Simulation summary

beta-Si3N4 (P63/m), Pd on Si's site | HSE06 hybrid DFT | shortest Pd–N bond length, q = -2 2.03 Å | off-center displacement of Pd (charge state -2) 0.20 Å | shortest Pd–N bond length, q = -3 2.00 Å | off-center displacement of Pd (charge state -3) 0.45 Å | shortest Pd–N bond length, q = -4 2.03 Å | off-center displacement of Pd (charge state -4) 0.74 Å